First-principles data

Re(0001) whose terrace holds 1.0 F atoms per nm², etch step *ReF2 + *F → ReF3(g) (the Re is an adatom, and takes F from the terrace), 1.05 nm² cell
functional: r²SCAN+rVV10
r(Re-F) at the TS, bond formed: 2.82 Å
Re-F distance at the transition state, a bond that the reaction breaks, shorter of two: 3.40 Å
Re-F interatomic distance at the saddle point, longer of two bonds the reaction breaks: 3.41 Å
lower bound for the TS imaginary mode (magnitude): 134 cm^-1